DFT results

At the DFT-HSE06 level, an O vacancy with added Se near the interface of amorphous Al2O3 on amorphous InGaZnO4 (0.2 Å into the amorphous InGaZnO4 from interface 1) (remark: one site in one model; the passivant doesn't stay bonded at the defect; its depth differs with its charge; this method missed its lab check) shows an isotropic part of the 77Se hyperfine tensor at the atom with the largest spin, charge state +3 of 1.9 MHz.
At the DFT-HSE06 level, B on a lattice site adjacent to Si on a lattice site in diamond (carbon) (charge 0, spin 1/2, about C3v symmetry, nucleus: C with 4 C at 1.53 to 1.54 Å, 3.71 Å from the atom with the most spin, mean of 3 alike) shows a ¹³C Fermi contact term a of 8.24 MHz, a ¹³C anisotropic hyperfine parameter b (A∥ = a + 2b) of 1.88 MHz, a Voronoi spin population of the atom of 0.012 electrons, a s contribution to the site's PAW-sphere spin magnetisation of 0.001 electrons and a p-orbital spin population in the atom's PAW sphere of 0.008 electrons.
According to PBEsol ΔSCF on r2SCAN+rVV10 geometries, an Al atom (bonded to 3 H and N, and to 3 Mo of the surface) of intact adsorbed AlH3(NMe3) on bare Mo(110) (coverage 0.89 per nm²) (remark: not checked against measurements; at best metastable, as a reacted form is lower) has a core-level Al 2p3/2 binding-energy shift (relative to Al bonded to 3 H and N in gaseous AlH3(NMe3), after adding the adsorbate-free surface's work function) of -0.54 eV.
According to DFT-r2SCAN, Co substituting for W at the coincidence interface of tetragonal WSi<sub>2</sub>(110) with Ti-terminated TiN(111) (lowest-energy site, one solute atom per 0.71 nm², 4:9 surface unit cell match, twist angle 0.2°, TiN strain 1.2% and 0.4%) (remark: an idealized interface, with no sites tried inside the TiN) has a distance from the Co solute to the nearest Si atom of 2.26 angstrom, a distance from the Co solute to the nearest Ti atom of 2.59 angstrom, a distance from the Co solute to the nearest W atom of 2.95 angstrom, a Bader charge of the Co solute of -0.68 e, a Hirshfeld magnetic moment on the Co solute atom of 0.00 μB and a Voronoi atomic volume of segregated Co of 12.3 Å³.
At the ωB97M-V/SMD//B3LYP-D4 level, the first intermediate in the aqueous cleavage of the Si-N bond of Si(NH2)2(OH)-NH2 (a cluster model of silicon nitride) by HF with H3PO4 (3 further explicit waters, etchant at 1 mol/L, its parts already together, associative path; at this point: adduct) shows a Wiberg bond index of the Si–N bond to the leaving group of 0.82, a net atomic charge of the silicon centre from intrinsic atomic orbitals of 1.80 e, a leaving-nitrogen IAO charge of -1.05 e and a new-bond Si–F Wiberg index of 0.44.
According to HISS, interstitial carbon close to the interface of SiO<sub>2</sub> with the (11-20) face of 4H-SiC (0.7 Å into the amorphous SiO2 from interface 2, bonded to 1 C + 1 O at charge +2, bonded to 1 C + 1 O + 1 Si at charge -2) (remark: one site in one model; the same calculation in HSE06 missed its lab check) has a thermodynamic charge-state transition energy (+2/0) measured from the valence band top of 4H-SiC of 1.28 eV and a thermodynamic charge-state transition energy (0/-1) measured from the valence band top of 4H-SiC of 3.41 eV.
At the r2SCAN on HSE06 geometries level, P on the In site adjacent to P on the In site in zinc-blende indium phosphide [F-43m] (charge -1, spin 1/2, about C1 symmetry, nucleus: In with 4 P at 2.55 to 2.58 Å, 4.41 Å from the atom with the most spin) (remark: this charge is never the stable one; the isotropic part lacks core polarization; in a test radical the isotropic part was over 25% off the all-electron value) shows an isotropic hyperfine coupling constant a<sub>iso</sub> for ¹¹⁵In of 104 MHz and a ¹¹⁵In anisotropic HF coupling A<sub>aniso</sub> (A∥ = A<sub>iso</sub> + 2A_aniso) of 7.25 MHz.
At the DFT-PBEsol level, a random distribution of S on the Al sublattice of copper dialuminide [I4/mcm] (c = 6.2/100 per lattice site, or 9% relative to Al sites only) (remark: many defects may have changed form on relaxing) shows a r.m.s. atomic displacement √⟨u²⟩ relative to the lattice sites of 0.27 angstrom and an ε<sub>max</sub>, largest principal strain against the volume-matched perfect crystal, in any cell, ±2 pp of 0.9 %.
At the DFT-HSE06 level, interstitial Mo in 4H-SiC [P63mc] (4H polytype, charge +1, spin 1/2, about C3v symmetry, nucleus: Si with 4 C at 1.83 to 1.88 Å, 3.99 Å from the atom with the most spin, mean of 3 alike) (remark: the isotropic part lacks core polarization) shows a smallest-magnitude principal value of the ²⁹Si hyperfine tensor of 3.63 MHz, a middle principal silicon-29 HFC value by magnitude of 4.18 MHz and a silicon-29 hyperfine interaction along the principal axis of strongest coupling of 4.72 MHz.
At the HSE06 on r2SCAN geometries level, an O atom (bonded to 3 Ga at 1.86 to 2.02 Å) in amorphous In-Ga oxide (In:Ga = 1:1) (defect-free, quenched sample 5) (remark: such values missed their lab check; a learned potential made the glass) shows a C_Q(¹⁷O) of 4.77 MHz.
At the DFT-r2SCAN level, an N vacancy near the interface of amorphous Al2O3 on amorphous Si3N4 (1.2 Å into the amorphous Si3N4 from interface 2, at a site bonded to 3 Si) (remark: one site in one model; shallow levels aren't counted; the defect moves or rebonds away from this site) shows a q(E<sub>F</sub> = E<sub>VBM</sub>), a-Si<sub>3</sub>N<sub>4</sub> of 1 e and a defect charge state with the Fermi level at the conduction band edge of amorphous Si<sub>3</sub>N<sub>4</sub> of -1 e.
According to DFT-PBEsol, a random distribution of Mo on the Si sublattice of molybdenum disilicide [I4/mmm] (12.2 per 100 lattice sites, i.e. 18% of the Si sublattice, ferromagnetic initialization) (remark: run without spin, though such a defect may be magnetic; a cell changed shape, which a film might not allow; relaxed without spin) has a rough proportion of the projected density of states (PDOS) at the Fermi energy due to molybdenum of 91 % and a rough proportion of the projected density of states (PDOS) at the Fermi energy due to silicon of 9 %.